Computed values

When tetragonal Ti₂Ni₉Sb (P4/mmm) is calculated with r²SCAN, the interband ε2 at 0.5 eV is 25, the interband ε2 at 0.75 eV is 53, the interband ε2 at 1 eV is 43, the interband ε2 at 1.25 eV is 52, the interband ε2 at 1.5 eV is 56 and the interband ε2 at 2 eV is 35.

We ran r²SCAN on orthorhombic Y₃Ag₄Ge₂Si₂ (Immm) and found that its interband ε2 at 3 eV is 18 and its interband ε2 at 5 eV is 7.4.

When CeFe4Al8 (I4/mmm) is calculated with r²SCAN, the interband ε2 at 3 eV is 16 and the interband ε2 at 5 eV is 13.

We ran r²SCAN on tetragonal Mg₂Cu₆As₅ (I4/mmm) and found that its interband ε2 at 3 eV is 9.5 and its interband ε2 at 5 eV is 9.1.

When ZrRh7 (Fm-3m) is calculated with r²SCAN, the interband ε2 at 0.5 eV is 160, the interband ε2 at 0.75 eV is 100, the interband ε2 at 1 eV is 70, the interband ε2 at 1.25 eV is 47, the interband ε2 at 1.5 eV is 41 and the interband ε2 at 2 eV is 22.

When monoclinic Y₄SnPS₂ (P2/m) is calculated with r²SCAN, the interband ε2 at 0.5 eV is 9.6, the interband ε2 at 0.75 eV is 7.1, the interband ε2 at 1 eV is 6.2, the interband ε2 at 1.25 eV is 8.2, the interband ε2 at 1.5 eV is 8.9 and the interband ε2 at 2 eV is 7.7.

We ran r²SCAN on hexagonal ScAuAl (P-62m) and found that its interband ε2 at 0.5 eV is 14, its interband ε2 at 0.75 eV is 21, its interband ε2 at 1 eV is 31, its interband ε2 at 1.25 eV is 42, its interband ε2 at 1.5 eV is 29 and its interband ε2 at 2 eV is 19.

When TmPtGe2 (Immm) is calculated with r²SCAN, the interband ε2 at 0.5 eV is 32, the interband ε2 at 0.75 eV is 25, the interband ε2 at 1 eV is 23, the interband ε2 at 1.25 eV is 16, the interband ε2 at 1.5 eV is 18 and the interband ε2 at 2 eV is 19.